Li substituting for Mg in MgPt3O6 in Cmmm (1 in 4) was studied in AM05 (remark: doubtful: it includes the strain energy of another functional's geometry), where its substitutional energy equals 2.07 eV.
Within HSE06, Se_O (next to 2 Al and 2 Mg) in calcium titanate-type Al2MgO4 (1 in 40) is found to have a substitutional energy of 7.99 eV.
Nb substituting for Se in beta-GaSe in P63/mmc (1 in 16) was studied in r2SCAN+D3(BJ)-ATM, where its substitutional energy equals 4.91 eV.
Within r2SCAN+rVV10, H substituting for O in Zr3O in P6322 (1 in 6) is found to have a substitutional energy of 5.64 eV.
Bi_Te (next to 3 Mn and 1 Pd) in rhombohedral PdMnTe2 in R3m (1 in 14) was studied in r2SCAN+rVV10, where its substitutional energy equals 1.08 eV.
Fe_Cu in monoclinic Al7Cu2Ca3 in C2/m (1 in 6) was studied in MACE-MPA-0 (machine-learned potential), where its substitutional energy equals 0.42 eV.
Si_Ge in orthorhombic Ga2Na2GeS6 in Fdd2 (1 in 4) was studied in LDA (remark: doubtful: it includes the strain energy of another functional's geometry), where its substitutional energy equals -1.06 eV.
Within LDA, Ni_Co in cubic CoMo3 in Pm-3n (1 in 8) (remark: doubtful: it includes the strain energy of another functional's geometry) is found to have a substitutional energy of -0.09 eV.